{"formula": "amorphous InGaZnO4 quenched at 3 K/ps", "case": "O atom (bonded to 3 Ga; 3.20 Å from the defect) at an O vacancy (charge 0; the missing O was bonded to 2 In and 1 Zn; nearest metals In at 1.8 Å, In at 1.9 Å, Zn at 2.0 Å, Ga at 3.0 Å and Zn at 3.4 Å)", "xc": "HSE06 on r²SCAN geometries", "remark": "such values missed their lab check; a learned potential made the glass", "¹⁷O quadrupolar coupling constant C_Q [MHz]": 6.25}